First-principles data

Q: What does ωB97M-V//ωB97X-D3(BJ) give for the dissociation of gaseous Si(CF₃)₄ into Si(CF₃)₃ and CF₃ (remark: not checked against measurements)?
A: The bond dissociation energy at 0 K is 3.65 eV.

Task: estimate the B2GP-PLYP-D3(BJ)//ωB97X-D3(BJ) result for the gas-phase dissociation HfCpF → HfCp + F (remark: not checked against measurements; spin-contaminated).
Answer: bond dissociation energy at 0 K 6.95 eV

Q: What does CCSD(T)//ωB97X-D3(BJ) give for the splitting of a free InHBr molecule into neutral InH and Br fragments (remark: not checked against measurements)?
A: The bond dissociation energy at 0 K is 2.11 eV.

Task: estimate the r2SCAN-D4//ωB97X-D3(BJ) result for the gas-phase dissociation InMe2Br → InMeBr + CH3 (remark: not checked against measurements).
Answer: bond dissociation energy at 0 K 2.35 eV

Q: What does r2SCAN-D4//ωB97X-D3(BJ) give for the gas-phase dissociation CrO2Me2 → CrO2Me + CH3 (remark: not checked against measurements; the double hybrid and the other functionals disagree)?
A: The bond dissociation energy at 0 K is 2.43 eV.

Q: What does PBE0-D3(BJ)//ωB97X-D3(BJ) give for the gas-phase dissociation GaMe(OMe)2 → Ga(OMe)2 + CH3 (remark: not checked against measurements)?
A: The bond dissociation energy at 0 K is 3.13 eV.

Task: estimate the ωB97M-V//ωB97X-D3(BJ) result for the reaction RuCl(g) → Ru(g) + Cl(g) (remark: not checked against measurements; includes a large, rough spin-orbit shift; an atom's spin-orbit lowering may be too small).
Answer: bond dissociation energy at 0 K 3.94 eV

Task: estimate the r2SCAN-D4//ωB97X-D3(BJ) result for the gas-phase dissociation n-C4H10 → nBu + H (parent molecule: butane) (remark: not checked against measurements).
Answer: bond dissociation energy at 0 K 4.06 eV

Q: What does B2GP-PLYP-D3(BJ)//ωB97X-D3(BJ) give for the gas-phase dissociation NiCl2(NMe3) → NiCl2 + NMe3 (remark: not checked against measurements)?
A: The bond dissociation energy at 0 K is 1.49 eV.

Q: What does B2GP-PLYP-D3(BJ)//ωB97X-D3(BJ) give for the dissociation of gaseous CF₃CF=CH₂ into CH₂CFCF₂ and F (parent molecule: 2,3,3,3-tetrafluoropropene) (remark: not checked against measurements)?
A: The bond dissociation energy at 0 K is 4.95 eV.

Task: estimate the ωB97M-V//ωB97X-D3(BJ) result for the gas-phase dissociation HfF2Cl2 → HfF2Cl + Cl (remark: not checked against measurements).
Answer: bond dissociation energy at 0 K 5.29 eV

Q: What does ωB97M-V//ωB97X-D3(BJ) give for the gas-phase dissociation SeO2(OH)2 → SeO2(OH) + OH (remark: not checked against measurements)?
A: The bond dissociation energy at 0 K is 2.79 eV.